First-principles data

We ran rSCAN on a (001)-oriented surface of C (No. 206) (6.7 Å film, hydrogen-capped) and found that its IP is 3.73 eV.
When the (11-20) surface of CuPt-ordered GaAlAs2 (R3m) (10.1 Å film) is calculated with HSE06@PBE, the IP is 5.49 eV.
We ran PBE on a (100)-oriented surface of GaAl₂N₂As (No. 4) (15.5 Å film) and found that its IP is 5.42 eV.
We ran HSEsol on a (112̄0)-oriented surface of MgHgSeTe (No. 156) (6.7 Å film) and found that its IP is 6.26 eV.